Crystal; Space group; System; Theory; Result
zinc-blende VN; F4̄3m, No. 216; (110) surface; r2SCAN; E_surf 1.7 J/m²
Nb2W6Mn; P-3m1; (10-13) surface; r2SCAN; E_surf 3.0 J/m²
VCo₂Ni₆Si₂; Immm, No. 71; -; PBEsol; "theoretical density 8.01 g/cm³; ΔE vs. competing phases 98 meV atom⁻¹; N(E_F) 0.72 per eV per atom"
PtV₂Te₃; Cm, No. 8; -; r2SCAN+rVV10; "theoretical density 8.32 g/cm³; ΔE vs. competing phases 40 meV atom⁻¹; cohesive energy E_c 4.45 eV/atom; N(E_F) 0.16 per eV per atom"